Formula	Space group	Method	Result
MgNi3Si2	P63/mmc	r2SCAN	orientationally averaged coefficient of linear thermal expansion α_L at room temperature from fully quasiharmonic r²SCAN calculations 14.4 ppm/K; percentage of the positive CTE contribution offset by negative-Grüneisen modes at room temperature (r2SCAN) 0.00 %; lowest linear thermal expansion coefficient in any direction at room temperature (r2SCAN) 9.2 ppm/K; highest linear thermal expansivity over all directions at room temperature from r2SCAN 21.7 ppm/K
Pt5InSi	P4/mmm	r2SCAN	incompressibility 221 GPa